Computed values

We ran DFT (PBEsol) on the (010) facet of In3AgNa2S6 [C2/m] (17.0-Å-thick slab) and found that its mean NN distance is 2.568 Å, its separation of the film's two opposite outermost atomic planes is 15.79 Å and its closest atom–atom distance is 2.341 Å.
We ran DFT (PBEsol) on Co2Fe2Mn [C2/m] and found that its density of electronic states g(E) within roughly 0.2 eV on either side of the Fermi level is 0.990 states/eV per atom, its spin polarisation near the Fermi level is 13.29 % and its largest atomic spin magnetic moment is 2.459 Bohr magnetons.
When the (001) facet of RhRuO4 [P2_1/c] (7.7-Å-thick slab) is calculated with r²SCAN+rVV10, the work function Φ is 5.61 eV.
When AlGa2Sc3N6 [Cm] is calculated with B3LYP, the computed energy gap is 4.41 eV.
We ran LAK on the (110) facet of NaRbF2 [P4/mmm] (13.2-Å-thick slab) and found that its computed energy gap is 5.22 eV.
We ran DFT-LDA on SnSi [Cmc2_1] and found that its maximum phonon frequency at Γ (simulation cell) is 356.2 cm^-1.
When SiGe3P4Br4 [C2] is calculated with PET-MAD-S 1.6 (machine-learned potential) (remark: doubtful: it includes the strain energy of another functional's geometry), the mixing enthalpy with respect to Ima2 SiPBr and Ima2 GePBr is -22.20 meV per atom.
We ran PBE+D3(BJ) on As4S2Se2BrCl3 [Pm] and found that its mean interatomic distance between bromine and its 2 nearest neighbouring atoms is 2.798 Å and its mean interatomic distance between chlorine and its 2 nearest neighbouring atoms is 2.669 Å.
We ran DFT (PBEsol) on GaInSc4 [P-6m2] (remark: doubtful: it includes the strain energy of another functional's geometry) and found that its formation energy is -0.45 eV/atom.
When Ga2PAs [C2/m] is calculated with DFT (PBEsol), the closest atom–atom distance is 2.335 Å.
We ran DFT (PBE) on Ru2BiTiO6 [R3] and found that its formation energy is -1.33 eV/atom.
We ran DFT (PBE) on a free-standing 2D crystal of W2NbTaS8 and found that its mean NN distance is 2.434 Å, its distance between the outermost atomic planes is 3.139 Å, its cell parameter a is 6.550 Å, its unit cell dimension b is 11.36 Å, its mean interatomic distance between niobium and its 6 nearest neighbouring atoms is 2.470 Å and its mean interatomic distance between tantalum and its 6 nearest neighbouring atoms is 2.463 Å.
We ran vdW-DF-cx on NbSn2S6 [P-3m1] and found that its density of electronic states g(E) within roughly 0.4 eV on either side of the Fermi level is 0.240 states/eV per atom.
When PdSi [Pmmn] is calculated with vdW-DF, the density of electronic states g(E) within roughly 0.2 eV on either side of the Fermi level is 0.252 states/eV per atom and the Fermi velocity averaged over the Fermi surface is 7.462 10⁵ m/s.
We ran DFT-LDA on a sheet of In2SeS [P-3m1] (1 layer) (remark: doubtful) and found that its VBM depth below vacuum is 6.09 eV.
We ran DFT (PBE) on substitutional Au on the Pd site (Au_Pd) in δ-Al3Pd2 [P-3m1] (1-in-12 replacement) and found that its energy of substitution is 0.80 eV.